Simulation summary

Ni3C (R-3c) was studied in r²SCAN, where its compression modulus equals 217 GPa.